First-principles data

formula, symmetry, case, theory, remark, result
tetragonal hafnium orthosilicate (HfSiO₄), "I4₁/amd, tetragonal", "pair made of a substitutional B impurity at the Si site and the O vacancy (B_Si–V_O), charge +2, spin 1/2, about Cs symmetry, nucleus: O with 1 B at 1.41 Å and 1 Hf at 2.25 Å, with the most spin", r2SCAN on HSE06 geometries, in a test radical the isotropic part was over 25% off the all-electron value, isotropic part of the ¹⁷O hyperfine tensor -81.4 MHz; electron–nuclear dipolar coupling constant T for ¹⁷O (A∥ = A_iso + 2T) -98.2 MHz
monoclinic zirconium oxide, "P2₁/c, monoclinic", "pair made of a substitutional C impurity at the O site and a substitutional Si impurity at the Zr site (C_O–Si_Zr), charge +1, spin 1/2, on the O site with 4 Zr at a mean 2.21 Å, about C1 symmetry, nucleus: O with 3 Zr at 2.06 to 2.18 Å, 2.86 Å from the atom with the most spin", HSE06, this charge is never the stable one, isotropic part of the ¹⁷O hyperfine tensor -6.53 MHz; electron–nuclear dipolar coupling constant T for ¹⁷O (A∥ = A_iso + 2T) -1.53 MHz; e²qQ/h for ¹⁷O 1.03 MHz; electric field gradient asymmetry parameter 0.16; Voronoi spin population of the atom 0.011 electrons; local s-channel spin population (PAW-sphere projection) 0.001 electrons
beta-Ga2O3, C2/m, "N on O's site next to Zn on Ga's site, charge +3, spin 1/2, on the Ga site with 4 O at a mean 1.84 Å and the O site with 3 Ga at a mean 1.91 Å, about Cs symmetry, nucleus: O with 1 N at 1.36 Å and 2 Ga at 1.97 to 2.25 Å, 1.36 Å from the atom with the most spin, mean of 2 alike", PBEsol on HSE06 geometries, -, isotropic part of the ¹⁷O hyperfine tensor -7.42 MHz; electron–nuclear dipolar coupling constant T for ¹⁷O (A∥ = A_iso + 2T) -21.7 MHz; e²qQ/h for ¹⁷O -10.7 MHz; Voronoi spin population of the atom 0.123 electrons
m-hafnium dioxide, -, "pair made of a substitutional Sc impurity at the Hf site and interstitial Cu (Sc_Hf–Cuᵢ), charge -1, spin 1/2, about C1 symmetry, nucleus: O with 4 Hf at 2.09 to 2.30 Å and 1 Cu at 2.27 Å, 2.27 Å from the atom with the most spin", PBEsol on HSE06 geometries, this charge is never the stable one, isotropic part of the ¹⁷O hyperfine tensor -45.6 MHz; electron–nuclear dipolar coupling constant T for ¹⁷O (A∥ = A_iso + 2T) -10.4 MHz; e²qQ/h for ¹⁷O 1.17 MHz; Voronoi spin population of the atom 0.078 electrons
alpha-aluminium oxide, "R-3c, rhombohedral", "pair made of a substitutional Hf impurity at the Al site and the Al vacancy (Hf_Al–V_Al), charge +1, spin 3/2, about C1 symmetry, nucleus: O with 4 Al at 1.87 to 1.99 Å, 4.85 Å from the atom with the most spin", HSE06, the ground state is unsure, isotropic part of the ¹⁷O hyperfine tensor -10.1 MHz; electron–nuclear dipolar coupling constant T for ¹⁷O (A∥ = A_iso + 2T) -8.03 MHz; e²qQ/h for ¹⁷O 3.15 MHz; electric field gradient asymmetry parameter 0.72; Voronoi spin population of the atom 0.137 electrons; local s-channel spin population (PAW-sphere projection) 0.005 electrons
magnesia (MgO), -, "pair made of a substitutional Sc impurity at the Mg site and a substitutional Sc impurity at the Mg site (Sc_Mg–Sc_Mg), charge 0, spin 1, about D2h symmetry, nucleus: O with 5 Mg at 2.06 to 2.13 Å and 1 Sc at 2.17 Å, 2.17 Å from the atom with the most spin, mean of 4 alike", r2SCAN on HSE06 geometries, in a test radical the isotropic part was over 25% off the all-electron value, isotropic part of the ¹⁷O hyperfine tensor -4.63 MHz; electron–nuclear dipolar coupling constant T for ¹⁷O (A∥ = A_iso + 2T) -1.55 MHz
bixbyite yttrium(III) oxide, -, "substitutional Co impurity at the Y site (Co_Y), charge +2, spin 3, on the Y site with 6 O at a mean 2.28 Å, about C1 symmetry, nucleus: O with 1 Co at 1.85 Å and 3 Y at 2.41 to 2.48 Å, 1.85 Å from the atom with the most spin", DD-PBE0 on HSE06 geometries, "a lower, rearranged state exists", isotropic part of the ¹⁷O hyperfine tensor -13.5 MHz; electron–nuclear dipolar coupling constant T for ¹⁷O (A∥ = A_iso + 2T) -3.25 MHz; e²qQ/h for ¹⁷O -3.22 MHz; Voronoi spin population of the atom 0.385 electrons
alpha-quartz germanium oxide, "P3₁21, trigonal", "pair made of a substitutional Al impurity at the Ge site and interstitial H (Al_Ge–Hᵢ), charge +1, spin 1/2, about C1 symmetry, nucleus: O with 1 Al at 1.82 Å and 1 Ge at 1.83 Å, with the most spin", r2SCAN on HSE06 geometries, "HSE06, which gave the structure, may spread the hole too far; in a test radical the isotropic part was over 25% off the all-electron value", isotropic part of the ¹⁷O hyperfine tensor -77.5 MHz; electron–nuclear dipolar coupling constant T for ¹⁷O (A∥ = A_iso + 2T) -98.7 MHz
HZO (HfZrO₄), "Pc, monoclinic", "pair made of a substitutional W impurity at the Hf site and the Zr vacancy (W_Hf–V_Zr), polar orthorhombic phase, Hf and Zr in alternate (001) planes, charge -3, spin 1/2, about C1 symmetry, nucleus: O with 1 W at 2.06 Å, 1 Hf at 2.07 Å and 1 Zr at 2.16 Å, 2.06 Å from the atom with the most spin", DD-PBE0 on HSE06 geometries, -, isotropic part of the ¹⁷O hyperfine tensor -2.54 MHz; electron–nuclear dipolar coupling constant T for ¹⁷O (A∥ = A_iso + 2T) -5.25 MHz; e²qQ/h for ¹⁷O 2.81 MHz; Voronoi spin population of the atom 0.044 electrons